Calculated properties

Experimentally, Mo (Im-3m) has a density of 10.22 g/cm³ (at STP) and a = 3.14 Å.
Q: What does DFT (LDA) give for Mo?
A: The ρ is 10.52 g/cm3, the mean nearest-neighbour distance is 2.699 Å, the lattice constant a is 3.117 Å and the mean Mo-site bond distance (CN = 8) is 2.699 Å.

Q: What does PET-OMat-S (machine-learned potential) give for LiLaVAs2 [Pmmm] (+2.4% biaxial strain in the (100) plane)?
A: The cell volume per atom is 20.5 Å3/atom.